Calculated properties

Be0.7Hf0.3O1.3 on 4H-SiC by r2SCAN with hybrid band edges (remark: a learned potential made the glass; this method failed a lab check: barrier for electrons) => electron barrier height 1.304 eV
La2Sn5 on AlGaN2(10-10) by r2SCAN with HSE06 band edges (remark: this method failed its lab check) => ΦBn 2.01 eV, ΦBp 2.17 eV
Pa-3 PdSb2(111) on Fd-3m LaNi2(111) by r2SCAN+rVV10 => work of separation (WoS) 3.26 J/m^2, shortest nearest-neighbor distance across the interface 2.52 angstrom, contact potential 2.05 eV
KNbO3(100) grown on Ag2ZnSnS4(001) by r2SCAN+rVV10 => shortest nearest-neighbor distance across the interface 2.05 angstrom
BaO(100) grown on WSe2(0001) by r2SCAN+rVV10 with HSE06 band edges => ΔEv (BaO relative to WSe2) 0.22 eV, ΔEc (BaO relative to WSe2) 2.03 eV
Co(0001) on a Sr-terminated orthorhombic perovskite-type SrSnO3(010) substrate by r2SCAN+rVV10 (remark: this method failed a lab check: a work of adhesion's change between two substrates) => interfacial cleavage energy 1.35 J/m^2, min(W_sep, 2γ_metal) 1.35 J/m^2, contact angle 118 deg
Fm-3m YP(100) on P63/mmc BN(0001) by r2SCAN+rVV10 => shortest nearest-neighbor distance across the interface 3.72 angstrom, interface dipole barrier 0.34 eV
Se_Si at the C54-TiSi2(111)/Si(001) interface, 1.12×10¹⁴ atoms/cm² by hybrid DFT (HSE06) (remark: an idealized interface; the same calculation in r2SCAN failed its lab check) => n-type Schottky barrier height 0.50 eV, φB,p 0.65 eV
NbGa3(001) grown on Zr5Si3(10-10) by r2SCAN+rVV10 => work of separation (WoS) 3.62 J/m^2, shortest nearest-neighbor distance across the interface 2.75 angstrom, contact potential 1.08 eV
Na_i at the Ge/Si(110) heterointerface, 1.59×10¹⁴ atoms/cm² by hybrid DFT (HSE06) => energy of the interstitial configuration in the interior of silicon, measured from the primary interface site 0.35 eV, ΔE (interface interstitial minus main interface site) 0.00 eV, energy of the interstitial configuration in the interior of germanium, measured from the primary interface site -0.02 eV
film of α-W(110) on 4H SiC(10-10) by r2SCAN+rVV10 with HSE06 band edges (remark: this method failed a lab check: a barrier's change between two metals on one substrate) => ΦBn 1.59 eV, ΦBp 1.55 eV
BiTeI on MoSe2 by r2SCAN+rVV10 => adhesion energy 13.30 meV/Å^2, separation between the two sheets 3.624 angstrom, interfacial dipole step ΔV -0.014 eV
BaF2(110) grown on Cu2ZnSiTe4(110) by r2SCAN+rVV10 => work of separation (WoS) 0.39 J/m^2, shortest nearest-neighbor distance across the interface 1.99 angstrom, interface dipole barrier -2.23 eV
ScB12(100) grown on ZrC(100) by r2SCAN+rVV10 => work of separation (WoS) 3.19 J/m^2, shortest nearest-neighbor distance across the interface 1.56 angstrom, contact potential 1.04 eV
In0.6875Ga0.3125As0.8125Sb0.1875–InAs1−xSbx (x = 0.125) heterointerface, (001) orientation, at the in-plane lattice constant of GaSb by HSE06 + SOC => ΔEc (InAs0.875Sb0.125 relative to In0.6875Ga0.3125As0.8125Sb0.1875) -0.068 eV, ΔEv (In0.6875Ga0.3125As0.8125Sb0.1875 relative to InAs0.875Sb0.125) 0.066 eV, theoretical energy gap of In0.6875Ga0.3125As0.8125Sb0.1875 0.137 eV, theoretical energy gap of InAs0.875Sb0.125 0.135 eV
Bi2O2Se(112) grown on BaAl2Te4(100) by r2SCAN+rVV10 => work of separation (WoS) 0.24 J/m^2, shortest nearest-neighbor distance across the interface 3.13 angstrom, interface dipole barrier -0.32 eV